First-principles data

r²SCAN+rVV10 + harmonic transition-state theory on rescaled r²SCAN geometries and vibrations gives I diffusing interstitially in copper dialuminide in No. 140 (on the way I takes a site of Al and pushes that atom out, in the fastest direction, along [001], under 1 bar of I2, as if the solution stayed dilute and no compound formed) (remark: not checked against measurements; the small cell strains the interstitial, raising its energy; the small cell strains the saddle, raising its energy; the whole cell distorts at a saddle, so it may depend much on the cell's size; one saddle of the network is mostly a move of host atoms, with an assumed prefactor) a log10 P (permeability in atoms/m/s, T = 100 °C) of -52.1, a log10 P (permeability in atoms/m/s, T = 400 °C) of -21.2 and a log10 P (permeability in atoms/m/s, T = 800 °C) of -6.8.
r²SCAN+rVV10 gives the band of the Si-O stretch of OH bonded to Si (2 modes per cell) at the reacting site before the step O-H* + Hf(NEtMe)4 → O-Hf(NEtMe)3* + HNEtMe on 2×1-reconstructed (100) face of silicon with each row consisting of identically oriented OH–Si–Si–H dimers (1.2 nm² cell) a lowest harmonic frequency in the band of 802 cm⁻¹ and a harmonic wavenumber of the highest mode in the band of 817 cm⁻¹.
hybrid DFT (HSE06) predicts that a Nb atom occupying a Zr lattice site (NbZr) in baddeleyite (zirconia) (in its lowest form at each charge) (remark: not checked against measurements) has a relaxation volume of the defect with charge 0 of -2.0 Å^3.
DFT (r2SCAN) predicts that amorphous In-Zn oxide (In:Zn = 1:2) (remark: a learned potential made the glass) has a proportion of In atoms with CN = 4 of 3 %, a proportion of In atoms with CN = 5 of 45 %, a proportion of In atoms with CN = 6 of 51 % and a proportion of In atoms with CN = 7 of 1 %.
rev-vdW-DF2//r²SCAN+rVV10 gives the reaction Mo(NtBu)2(NMe2)* + H2 → MoH(NtBu)(NHtBu)(NMe2)* on OH-terminated a-SiO2 (4.1 groups/nm²) following O–H* + Mo[NC(CH3)3]2[N(CH3)2]2(g) → O–Mo[NC(CH3)3]2[N(CH3)2]* + HN(CH3)2(g) (1.45 nm² cell) (remark: not checked against measurements; one patch of a glass that a learned potential made; the slab has a lower form) an activation barrier relative to the adsorbed state of 1.43 eV, a TS energy relative to separated reactants of 1.36 eV and a reaction energy to the adsorbed products relative to the separated reactants (annealed surface) of 0.33 eV.
RPBE predicts that interstitial N in W in Im-3m (in the lowest form on its migration path) (remark: the same calculation in PBEsol missed its lab check) has an algebraically smallest eigenvalue of P_ij, the elastic dipole tensor (positive if the crystal expands) of 7.8 eV, a second-largest principal component of the elastic dipole tensor (positive if the defect expands the lattice) of 7.8 eV and a highest principal component of the elastic dipole tensor, P_max (positive for expansion of the host) of 27.4 eV.
optB88-vdW//rev-vdW-DF2 gives Al(CH3)2Br adsorbed on Mo(111) (remark: the same calculation in rev-vdW-DF2 missed its lab check on binding energies) a harmonic free energy of adsorption at 10 Pa and 200 °C of -1.80 eV, a harmonic free energy of adsorption at 10 Pa and 300 °C of -1.50 eV and a harmonic free energy of adsorption at 10 Pa and 400 °C of -1.21 eV.
LAK on r²SCAN geometries gives an O atom (neighbours Ga at 1.78 Å (which has 2 O), Zn at 1.94 Å (4 O), Zn at 1.96 Å (4 O); 2.9 Å from the defect) at an O vacancy holding one H (charge 0; as H on metal; the missing O was bonded to 2 Ga and 1 Zn; nearest metals Ga at 1.7 Å, Ga at 1.8 Å, Zn at 3.1 Å, Zn at 3.4 Å and In at 3.8 Å) in low-density a-InGaZnO4 (ρ = 5.24 g/cm³) (remark: not checked against measurements; a learned potential made the glass; this form is never the stable one in HSE06) a contact hyperfine parameter for O-17 of -30.9 MHz, a ¹⁷O HFC tensor principal value of least magnitude of -16.3 MHz, an intermediate-magnitude principal value of the ¹⁷O hyperfine tensor of -16.9 MHz and a principal ¹⁷O hyperfine coupling constant of largest magnitude of -59.5 MHz.
PBEsol + Boltzmann transport with a constant mean free path predicts that LuAgSi in No. 189 (r2SCAN structure) (remark: not checked against measurements) has a Δρ_⊥/ρ_0 (orbital, averaged over three axes, Bλ = 100 T·nm) of 2.0 %, a Δρ_⊥/ρ_0 (orbital, averaged over three axes, Bλ = 1000 T·nm) of 78 %, a longitudinal orbital MR ratio [ρ(B) − ρ(0)]/ρ(0) at Bℓ = 100 T nm, three-axis mean of 0.56 % and a longitudinal orbital MR ratio [ρ(B) − ρ(0)]/ρ(0) at Bℓ = 1000 T nm, three-axis mean of 13 %.
B2GP-PLYP-D3(BJ)//ωB97X-D3(BJ) predicts that gas-phase dissociative attachment (e + La(SiH3)Cl2 → SiH3⁻ + LaCl2) (remark: not checked against measurements) has a 0 K thermochemical threshold energy of 1.07 eV.
r²SCAN+rVV10 gives HfCl4 adsorbed on a full inhibitor layer of ethanol (bound by EtOH → C2H5O* + H*; 5.1 per nm²) on bare C54-TiSi2(001) (1.57 nm² cell) (remark: not checked against measurements; the slab has a lower form) a molecular adsorption energy (negative if bound) of -0.35 eV.
hybrid DFT (HSE06) gives a Ga vacancy (VGa) in zinc-blende gallium arsenide (net spin 2 μB at charge -1 and 1 μB at charge -2) (remark: such energies were too low in their lab check) a vertical photoluminescence energy for electron capture at charge -1 of 0.67 eV and a Franck-Condon photoionization energy for hole release from charge -1 of 0.68 eV.